crystal  space group  system  functional  result
ordered Hf0.5Zr0.5O2  No. 2  Ti at an interstitial site, chemically ordered alloy  r2SCAN meta-GGA  titanium Bader net charge at a total defect charge of -1 1.17 e; titanium Bader net charge at a total defect charge of -2 1.12 e
sphalerite-type cadmium telluride  -  Ti dopant on a Cd site  r2SCAN+rVV10  titanium Bader net charge at a total defect charge of +2 1.54 e; titanium Bader net charge at a total defect charge of +1 1.46 e; titanium Bader net charge at a total defect charge of 0 1.26 e